We ran MS-PBEl on the (11-20) surface of LaAuAs (space group P3m1) (8.8 Å film) and found that its density of electronic states g(E) within roughly 0.2 eV on either side of the Fermi level is 0.395 states/eV per atom. When NbS$_7$SeSn$_3$ (space group P3m1, No. 156) is calculated with v2-sregTM, the density of electronic states g(E) within roughly 0.4 eV on either side of the Fermi level is 0.192 states/eV per atom.